* Lu2PI2 (P-3m1): r²SCAN+rVV10 ρ_calc 7.37 g/cm3, energy above the convex hull of competing phases -99 meV atom⁻¹, cohesive energy of the solid 4.77 eV/atom, DOS at the Fermi level 0.25 per eV per atom
* ScS (P63/mmc): r2SCAN meta-GGA ρ_calc 3.58 g/cm3, cohesive energy of the solid 5.51 eV/atom, DOS at the Fermi level 0.428 per eV per atom; vs experiment: ScS (Fm-3m): density 3.66 g/cm³ (x-ray)
* ThIrSi3 (I4mm): r²SCAN+rVV10 ρ_calc 9.61 g/cm3, energy above the convex hull of competing phases -23 meV atom⁻¹, cohesive energy of the solid 6.54 eV/atom, DOS at the Fermi level 0.36 per eV per atom
* In4Sn (P-3m1): r²SCAN+rVV10 E_form 0.04 eV/atom